DFT results

- Co4Be5Ge [No. 166], (10-110) slab, slab: large: r2SCAN meta-GGA adsorption energy of Cl by r2SCAN -1.77 eV, adsorption energy of OH by r2SCAN -1.47 eV, adsorption energy of Cl less that of OH by r2SCAN -0.30 eV
- Zr3Ta2Si3C [P63/mcm], (10-10) surface: r2SCAN meta-GGA work function 4.78 eV
- TiSi2N4 [No. 164]: r2SCAN+rVV10 density 3.73 g/cm³, energy above competing phases 99 meV/atom, cohesive energy 6.21 eV/atom
- Cs2AgAlF6 [No. 225]: r2SCAN+rVV10 electrons' distance to the next band at their edge 3.33 eV, holes' least distance to the next band, among the states near their edge 0.00 eV, hole mass in the lightest direction 11.09 mₑ, hole mass in the heaviest direction 11.09 mₑ, distance from the holes' edge to the other spin's 0.00 eV, holes' distance to the next band at their edge 0.34 eV
- Nb2Re4Ni6P11S2 [No. 160]: r2SCAN meta-GGA density 7.90 g/cm³, energy above competing phases 90 meV/atom, cohesive energy 5.10 eV/atom, states at Fermi level 0.42 per eV per atom
- InSn4Sb [No. 160], spin-restricted: r2SCAN meta-GGA energy of formation 0.04 eV per atom
- Ge11Sb [P-4m2]: r2SCAN+rVV10 energy of formation 0.10 eV per atom
- Sc2Te2Se [P63/mmc]: r2SCAN meta-GGA calculated least direct gap 1.05 eV, calculated band gap with spin-orbit coupling 0.42 eV
- Sc2Ti3Ge3 [No. 193]: r2SCAN meta-GGA volume 17.6 Å³ per atom
- Tl2ReTc3O16 [No. 1]: r2SCAN+rVV10 energy of formation -1.40 eV per atom
- Mg8TcSn7Sb16 [No. 81]: r2SCAN+rVV10 largest atomic moment 0.71 μB, magnetisation 0.00 T, lead of parallel spins over the best other order -3 meV per magnetic atom
- Ca2Hg3CdO6 [No. 164]: HSE06 hybrid DFT calculated band gap 2.77 eV
- HfZn16 [No. 63]: r2SCAN meta-GGA net moment 0.00 μB per atom
- Bi3Ti3O11 [Pn-3]: r2SCAN meta-GGA energy of formation -2.31 eV per atom
- OsC2O2I2 [No. 61]: r2SCAN+rVV10 calculated least direct gap 2.37 eV
- AlSiS3 [No. 148]: r2SCAN+rVV10 exfoliation energy 18.1 meV/Å²